Simulation summary

crystal	space group	system	functional	vacuum work function [eV]
NSc2Sn (11-20)	P63/mmc	8.2 Å thin film	HSE06	3.19
Ag3BaIn (100)	I4mm	7.5 Å thin film	HSE06	3.43
NbO3Sr (100)	I4/mcm	11.3 Å thin film	PBEsol	2.76
AgTi2 (100)	I4/mmm	5.8 Å thin film	HSEsol	3.60
Cu2MgSc	-	(10-10) slab, around 11 Å in thickness, indices relative to the ordered structure's axes	HISS+SOC	3.69
WMo2Al8	C2/m	(100) surface, 13.5 Å film	r2SCAN	4.07
SrPd4In6	I-42m	(100) surface, 10.5 Å film	HSE06	4.12
Cu2La2O5 (100)	Pbam	10.8 Å thin film	rev-vdW-DF2	3.73
MoTa3	-	(100) slab, ~9 Å thick ({110} of the parent cubic lattice), outermost Mo replaced by W	PBEsol	4.82
AlY2 (001)	Pnma	4.7 Å thin film	optB88-vdW	2.70
Ag3Sn	P63/mmc	(0001) surface, 4.7 Å film	PBEsol	4.42
C2Ta3 (11-20)	R-3m	7.8 Å thin film	r2SCAN	3.63
BaAg2GaGe	P4/nmm	(100) surface, 4.5 Å film	HSEsol	3.07
Ti2Ga5	P4/mbm	(100) surface, 18.1 Å film	PBEsol+D3(BJ)+SOC	3.93
Au2HoSi2 (100)	I4/mmm	8.5 Å thin film	PBEsol	4.32
AuSbSn2 (11-20)	R-3m	8.4 Å thin film	PBEsol	4.41
Hf2TiRh3	P4/mmm	(110) surface, 8.7 Å film	r2SCAN	4.11
Hf2TaNbGe2	Immm	(100) surface, 5.7 Å film	r2SCAN	4.06
Ge2Ru2Yb (100)	I4/mmm	10.5 Å thin film	PBEsol	4.34
ordered Zr0.75Ti0.25N (100)	I4/mmm	9.0 Å thin film	HSE06	1.95
Al2NiSc	-	(001) slab, ~13 Å thick, outermost Al replaced by Zn	PBEsol	4.19
CoFe2 (10-10)	P-3m1	10.3 Å thin film	HSE06	4.18
CaBSi	P-6m2	(11-20) surface, 10.6 Å film	r2SCAN	3.40
NbRu4CuAl4	Amm2	(010) surface, 8.4 Å film	BEEF-vdW	4.93